Simulation summary

crystal; symmetry; system; functional; result
SrMnRhGe2; I-4m2; -; DFT-r2SCAN; "n(Ge 4p) per atom summed over filled states 3.3; occupied Ge 4p band centre relative to EF -2.97 eV"
LaSc2Ru; P4/mmm; 99Ru Mössbauer spectrum; DFT-r2SCAN; "Ru Mössbauer shift δ (w.r.t. Ru metal) -0.02 mm/s; Ru quadrupole coupling constant 0.50 mm/s; electric field gradient Vzz at Ru 6.44 ×10²¹ V/m²; asymmetry parameter of the electric field gradient at Ru 0.00"
Na2TlAlO4; No. 82; -; DFT-r2SCAN; calculated Eg^dir (with SOC) 2.37 eV
Y2Zn3Ga; No. 25; -; DFT-r2SCAN; E_f -0.54 eV/atom
La9Bi5O5; P4/n; -; r²SCAN+rVV10; calculated band gap Eg 0.00 eV
Na4Ni7(PO4)6; No. 8; -; r²SCAN+U; "avg. Bader vol. (Na) 9.5 Å^3; avg. Bader vol. (Ni) 8.9 Å^3; avg. Bader vol. (P) 2.8 Å^3; avg. Bader vol. (O) 14.2 Å^3"
Ag3InCl8; C2/m; -; r²SCAN+rVV10; "n(Ag 4d) per atom summed over filled states 9.6; occupied Ag 4d band centre relative to EF -3.03 eV; n(In 5s) per atom summed over filled states 0.8; occupied In 5s band centre relative to EF -7.30 eV; n(In 5p) per atom summed over filled states 1.4; n(Cl 3p) per atom summed over filled states 5.4"
Rb2PbPuS4; No. 10; -; r²SCAN+rVV10; V/N 28.7 A^3/atom